First-principles data

* CsRu2As2 [I4/mmm, No. 139]: DFT (r2SCAN) E_f -0.49 eV per atom
* NaPrMn2Se4 [Imma, No. 74]: DFT (r2SCAN) density 5.21 g/cm3, E_hull (compound itself excluded from the hull) 77 meV/atom
* spinel Y2CdTe4: r2SCAN+rVV10 atomic volume 35.1 Å³/atom
* PtI3Cl [I-4, No. 82]: hybrid DFT (HSE06) calculated band gap 0.82 eV
* In2AsP [P-4m2]: HSEsol atomic volume 26.3 Å³/atom
* CsMn2As2 [I4/mmm]: DFT (r2SCAN) E_f -0.62 eV per atom
* PbYCl5 [P63/mmc]: r2SCAN+rVV10 net magnetization 0.00 Bohr magnetons per atom
* Li3YBi2 [P-3m1, No. 164]: DFT (r2SCAN) E_f -0.81 eV per atom
* Li2VH4 [Pbam, No. 55]: DFT (r2SCAN) density 1.98 g/cm3, E_hull (compound itself excluded from the hull) -4 meV/atom, energy of cohesion 2.85 eV per atom
* MoMnB2 [I41md]: DFT (r2SCAN) K0 251 GPa
* MnPO4·H2O [C2/c, No. 15]: r2SCAN+U+rVV10 net magnetization 0.00 Bohr magnetons per atom
* ZrNiBe2 [Cmcm]: DFT (r2SCAN) net magnetization 0.00 Bohr magnetons per atom